First-principles data

aminated monoclinic-phase HfO2(001) surface with 3.8 nm⁻² bridging NH2 plus 3.8 nm⁻² bridging OH, band of the symmetric C-H stretch of CH3 bonded to Si (3 modes per cell) at the reacting site after the step N-H* + SiMe3(NMe2) → N-SiMe3* + HNMe2, cell covering 1.1 square nanometres
functional: rev-vdW-DF2
remark: not checked against measurements; the product may have lower forms
infrared band strength per cell for out-of-plane polarisation: 2.0 km/mol

N diffusion toward the bulk at the Si-terminated NbSi2(10-12) surface, nitrogen coverage 1.0 nm⁻², from the most favorable site on the surface to the most favorable one at most 2.15 Å beneath it
functional: r2SCAN+rVV10 + harmonic transition-state theory on rescaled rev-vdW-DF2 geometries and vibrations
remark: not checked against measurements
log₁₀ k (T = 200 °C, k in s⁻¹): -8.1
log₁₀ k (T = 300 °C, k in s⁻¹): -4.4
log₁₀ k (T = 400 °C, k in s⁻¹): -1.8

Si-Si bond cleavage in SiF3-SiH2PH2 by OH⁻ in aqueous solution (P-doped Si cluster model), 3 additional explicit water molecules, 1 M etchant, associative mechanism
functional: ωB97M-V/SMD//B3LYP-D4
remark: this method missed its lab check
Gibbs free energy barrier at 25 °C (largest rise from the reactants or any preceding minimum): 68.5 kJ/mol
log10 of the reaction rate per bond in 1/s from the Eyring equation at 25 °C with 1 M etchant: 0.8

freestanding (101)-oriented tetragonal Hf0.5Zr0.5O2 (P42/nmc) thin film with a thickness of 6 cation layers, hkl for a, b, c = 3.6, 3.6, 5.2 Å, Hf and Zr on alternating planes, no adsorbates, 1 Mg_Hf and 1 V_O in each 45 Å² surface cell, dopants in cation layer 1
functional: one-shot HSE06 on r2SCAN+rVV10 orbitals and geometries
remark: not checked against measurements; the doped film is only metastable; the k-mesh can miss a band edge
E_vac − E_VBM at the surface closest to the dopants: 7.26 eV
IE (face away from the dopants): 7.48 eV
surface electron affinity on the side of the slab closer to the dopants: 2.04 eV
EA (far face): 2.26 eV
computed band-gap energy (counting any surface states): 5.2 eV

alpha-SnO in P4/nmm, Na on Sn's site next to interstitial H, charge 0, C1 symmetry
functional: HSE06 at r2SCAN's lattice
d(H–O) at the defect: 0.977 Å
interatomic distance d_Na–O from the defect Na, averaged over 3 adjacent O atoms: 2.271 Å

α-cristobalite SiO2 (101) with silanol number αOH = 4.9 nm⁻² (single silanols), surface O atom (bonded to Si, and to Sb of the adsorbate; 0.3 Å below the adsorbate-free surface's top heavy atom) beside the adsorbed product of the step O-Sb(NMe2)2* + H → O-Sb(NMe2)* + HNMe2 (earlier: Sb(NMe2)3 binds at O-H and loses NMe2 as HNMe2), adsorbate coverage of 0.61 per nm²
functional: r2SCAN ΔSCF on r2SCAN+rVV10 geometries
remark: its lab check passed, but had no case like this; the product may have lower forms; less sure, as electrons probably drifted into a level that the hole pulls down
O 1s core-level binding energy (CLBE, from the surface's pre-adsorption vacuum level, aligned to one measured peak): 536.76 eV
O 1s binding energy shift relative to the substrate peak: -1.21 eV
core-hole screening contribution to the O 1s BE shift relative to the substrate signal: -0.78 eV

amorphous In-Ga-Zn oxide (In:Ga:Zn = 1:1:2), H atom (neighbours Zn at 1.69 Å (which has 3 O), Zn at 1.72 Å (3 O); nearest O at 2.60 and 2.84 Å) at an O vacancy holding one H (charge +1; as H on metal; the missing O was bonded to 1 Ga and 3 Zn; nearest metals Zn at 1.8 Å, Zn at 1.8 Å, Zn at 2.2 Å, Ga at 2.7 Å and Zn at 3.3 Å)
functional: DFT (r2SCAN)
remark: such values missed their lab check, which had only other elements; a learned potential made the glass
²H quadrupole coupling C_Q (eQV_zz/h): 0.054 MHz
electric field gradient asymmetry parameter: 0.39

amorphous In-Ga-Zn-O (In:Ga:Zn = 2:1:3), O atom (bonded to 4 Zn at 1.97 to 2.10 Å), pristine structure from quench run 3
functional: r2SCAN with semicore states
remark: such values missed their lab check; a learned potential made the glass
¹⁷O quadrupolar coupling constant C_Q: 2.49 MHz

breakdown of SiIOCH(CH3)2 already adsorbed on Si/Ti-terminated Ti5Si3(0001) into CH3CH(CH3)O* and SiI*
functional: harmonic transition-state theory on r2SCAN+rVV10//rev-vdW-DF2
remark: the same calculation in rev-vdW-DF2 missed its lab check on barriers; run without spin, with rev-vdW-DF2's change with spin added; the program warned about an electronic state; the barrier may be too low, as DFT didn't follow the whole path
log10 k_fwd (s⁻¹) at 200 °C: 6.4
log10 k_fwd (s⁻¹) at 300 °C: 7.6
log10 k_fwd (s⁻¹) at 400 °C: 8.4
log10 of the reverse rate coefficient in s⁻¹ per surface site at 300 °C, for unit coverages of the reacting species: 0.3

gaseous In(tBu)3, name: tris(tert-butyl)indium
functional: binary-encounter-Bethe (BEB) theory on G0W0 levels//ωB97X-D3(BJ)
remark: not checked against measurements
σ_ion (total, electron impact, 50 eV): 39.5 Å²
σ_ion (total, electron impact, 70 eV): 41.4 Å²
σ_ion (total, electron impact, 100 eV): 40.0 Å²
σ_ion (total, electron impact, 200 eV): 31.5 Å²
σ_ion (total, electron impact, 500 eV): 18.4 Å²
σ_ion (total, electron impact, 1000 eV): 11.2 Å²

TiSi2 in #63, substitutional beryllium on the titanium site (Be_Ti)
functional: RPBE on r2SCAN geometries
remark: not checked against measurements
heat of solution of beryllium (references: bulk Be and bulk Ti): 3.59 eV

atomic N adsorbed on bare WC(0001), ending in W, coverage 1.14 per nm²
functional: r2SCAN+rVV10
remark: this method missed its lab check
adsorption energy (negative if bound): -6.95 eV
adsorption energy referenced to half a gas-phase N2 molecule: -2.16 eV

W in Im-3m, step along [010] on the (100) surface, unreconstructed, one layer high, from the vicinal (501) surface with terraces 7.9 Å wide
functional: LDA on rescaled PBEsol geometries
remark: the same calculation in r2SCAN+rVV10 missed its lab check; the unreconstructed terrace may be unstable against steps
step formation energy E_step per unit cell along the step: -55 meV
formation energy per unit length of step edge: -17.5 meV/Å

amorphous indium gallium oxide with an atomic In:Ga ratio of 2:1, Ga atom (neighbours O at 1.87, 1.88, 1.89 and 1.89 Å; nearest metal In at 2.90 Å; 2.15 Å from the defect) at an O vacancy (charge +2; the missing O was bonded to 1 In and 2 Ga; nearest metals Ga at 2.1 Å, Ga at 2.2 Å, In at 2.3 Å, Ga at 3.2 Å and In at 3.5 Å)
functional: HSE06 on r2SCAN geometries
remark: such values missed their lab check; a learned potential made the glass
gallium-71 quadrupolar coupling C_Q: 30.1 MHz
electric field gradient asymmetry parameter: 0.42

α-Al2O3, carbon–gallium defect pair (C_O–Ga_Al), q = 0, S = 1, approximate C1 symmetry
functional: r2SCAN on HSE06 geometries
total aluminum spin population: 0.16 electrons
total carbon spin population: 1.42 electrons
total gallium spin population: 0.02 electrons
total oxygen spin population: 0.40 electrons

ZrSiO4 in #141, fluorine–vacancy defect pair (F_O–V_O), charge 0, spin 1/2, about Cs symmetry, nucleus: Zr with 7 O at 2.10 to 2.29 Å, 3.01 Å from the atom with the most spin
functional: PBEsol on HSE06 geometries
remark: not checked against measurements; this charge is never the stable one
⁹¹Zr quadrupole coupling constant CQ: -29.2 MHz